[r²SCAN] LiMg2Hf2TaN6 (Fddd), (301) slab: γ_surf = 1.3 J/m²
[r²SCAN] Ti9Mo6N14 (P63/mcm): compression modulus = 310 GPa
[r²SCAN] HgScHf2N2 (P63/mmc): compression modulus = 173 GPa
[r²SCAN+rVV10] Cu2SiS3 (Cmc21): formation enthalpy = -0.6 eV atom⁻¹